tetragonal NaO2Pr (I4_1/amd, tetragonal), Mg substituting for Pr
functional: r²SCAN with HSE06 band edges
remark: further charges may be stable
unpaired electrons outside 4f shells (charge +2): 1
unpaired electrons outside 4f shells (charge 0): 1
unpaired electrons outside 4f shells (charge -1): 0.00

orthorhombic BiMg2O6P (Pnma, orthorhombic), Ho substituting for Bi
functional: r²SCAN with HSE06 band edges
unpaired electrons outside 4f shells (charge +2): 0.00
unpaired electrons outside 4f shells (charge +1): 1
unpaired electrons outside 4f shells (charge 0): 0.00

monoclinic NdO6Sr2Ta (P2_1/c, monoclinic), Sr-on-Nd antisite
functional: r²SCAN with HSE06 band edges
unpaired electrons outside 4f shells (charge +1): 0.00
unpaired electrons outside 4f shells (charge 0): 1
unpaired electrons outside 4f shells (charge -1): 0.00

orthorhombic Al4O7Sn (Pmn2_1, orthorhombic), Nd substituting for Sn
functional: r²SCAN with HSE06 band edges
remark: further charges may be stable
unpaired electrons outside 4f shells (charge +1): 0.00
unpaired electrons outside 4f shells (charge 0): 1

monoclinic Al4O8Ti (C2/m, monoclinic), Gd substituting for Ti
functional: r²SCAN with HSE06 band edges
remark: further charges may be stable
unpaired electrons outside 4f shells (charge 0): 1
unpaired electrons outside 4f shells (charge -1): 0.00

orthorhombic AgSe2Tm (P2_12_12_1, orthorhombic), Ag-on-Tm antisite
functional: r²SCAN with HSE06 band edges
remark: further charges may be stable
unpaired electrons outside 4f shells (charge -1): 1
unpaired electrons outside 4f shells (charge -2): 0.00

BaSm2PtO5 (P4/mbm), Mg on Sm's site
functional: r²SCAN with HSE06 band edges
remark: further charges may be stable
unpaired electrons outside 4f shells (charge 0): 1
unpaired electrons outside 4f shells (charge -1): 0.00

monoclinic As2O8SrZn2 (P2_1/c, monoclinic), Tm substituting for Sr
functional: r²SCAN with HSE06 band edges
unpaired electrons outside 4f shells (charge +1): 0.00
unpaired electrons outside 4f shells (charge 0): 1
unpaired electrons outside 4f shells (charge -1): 0.00

AgAsTeO6 (P-31c), Pm on Ag's site
functional: r²SCAN with HSE06 band edges
remark: further charges may be stable
unpaired electrons outside 4f shells (charge +2): 0.00
unpaired electrons outside 4f shells (charge +1): 1

cubic Dy2O3 (Ia-3, cubic), Mg substituting for Dy, crystallographic site 8a located at 0, 0, 0
functional: r²SCAN with HSE06 band edges
remark: further charges may be stable
unpaired electrons outside 4f shells (charge +1): 0.00
unpaired electrons outside 4f shells (charge 0): 1
unpaired electrons outside 4f shells (charge -1): 0.00

cubic CoH6KSr (F-43m, cubic), Ho substituting for Sr
functional: r²SCAN with HSE06 band edges
remark: further charges may be stable
unpaired electrons outside 4f shells (charge +1): 0.00
unpaired electrons outside 4f shells (charge 0): 1

monoclinic Cs3PmPr2S6 (C2/m, monoclinic), Pr-on-Cs antisite, crystallographic site 2a located at 0, 0, 0
functional: r²SCAN+rVV10 with HSE06 band edges
remark: further charges may be stable
unpaired electrons outside 4f shells (charge +2): 0.00
unpaired electrons outside 4f shells (charge +1): 1